Simulation summary

Task: estimate the LDA result for TaNb2Al9 in C2/m.
Answer: DOS within ~0.4 eV of EF 0.180 states/eV per atom

Task: estimate the MACE-MPA-0 (machine-learned potential) result for Y4ScSiTe5 in C2/m.
Answer: polycrystalline transverse sound velocity 2.478 km s⁻¹ and elastic-constant Debye temperature TD 261.4 K

Task: estimate the WC result for a neutral vacancy on the Pd sublattice (V_Pd) in LaPdBi2 in C2/m, No. 12 (32-atom supercell, elemental reference states) (remark: doubtful: it includes the strain energy of another functional's geometry).
Answer: formation energy E_f 0.80 eV

Q: What does HSE06 give for a Fe substitutional on Al (Fe_Al) (3-fold site) in NiAl3 in Pnma, No. 62 (2.08% Fe doping)?
A: The DOS within ~0.4 eV of EF is 0.245 states/eV per atom, the spin polarisation near the Fermi level is 1.20 %, the total magnetization of the cell is 2.85 Bohr magnetons and the largest atomic spin magnetic moment is 2.982 Bohr magnetons.

Task: estimate the PBEsol result for Nb16CuPt in Cmmm, No. 65.
Answer: mean atomic volume 17.1 A^3/atom

Task: estimate the MACE-MPA-0 (machine-learned potential) result for Si substituting for Al (next to 6 Cu) in TiCu7Al5 in C2 (1 in 10).
Answer: energy of substitution 0.04 eV

Task: estimate the PBEsol result for MoCu4Ni3 in Pmm2, No. 25.
Answer: enthalpy of formation 0.13 eV/atom

Task: estimate the HSE06 result for the (001) face of HfCoSi in Pnma, No. 62 (thickness t = 3.5 Å).
Answer: DOS within ~0.2 eV of EF 0.491 states/eV per atom

Task: estimate the OFR2 result for TaRh in P2/m, No. 10 (remark: doubtful: it includes the strain energy of another functional's geometry).
Answer: enthalpy of formation -0.44 eV/atom

Task: estimate the r2SCAN result for a neutral vacancy on the Ga sublattice (V_Ga) (site 3 of 6) in Ga6N5Sb in Pm, No. 6 (24-atom supercell).
Answer: mean outward relaxation of the nearest neighbours around the defect -0.007 angstrom and maximum displacement of a host atom from its unrelaxed position 1.820 angstrom

Q: What does HSE03 give for the (100) face of Hf3Sb in I-4, No. 82 (thickness t = 11.1 Å) (remark: doubtful: it includes the strain energy of another functional's geometry)?
A: The E_surf is 1.75 J/m2.

Task: estimate the HSE06 result for the (100) surface of Ca2Sc2Sb2P in I4/mmm (4.8 Å film) (remark: doubtful: it includes the strain energy of another functional's geometry).
Answer: E_surf 0.61 J/m2

Task: estimate the r2SCAN+D3(BJ) result for AuBiSbF12 in P1.
Answer: DOS within ~0.4 eV of EF 0.170 states/eV per atom

Task: estimate the HSE06 result for La2AgCu in Pmn21.
Answer: DOS within ~0.2 eV of EF 0.525 states/eV per atom

Task: estimate the HSE12s+SOC result for the (001) face of IrBiSe in P2_13, No. 198 (thickness t = 12.6 Å) (remark: doubtful: it includes the strain energy of another functional's geometry).
Answer: E_surf 1.01 J/m2

Task: estimate the r2SCAN result for the (110) face of MoRh2Al in P4/mmm, No. 123 (thickness t = 7.9 Å).
Answer: DOS within ~0.2 eV of EF 0.762 states/eV per atom